DFT results

CsLi3Fe4F12 (Pm) was studied in PBE+U, where its a equals 5.587 Å, its b-axis length equals 8.174 Å, its c lattice constant equals 5.589 Å and its β (conventional cell) equals 90.70 deg.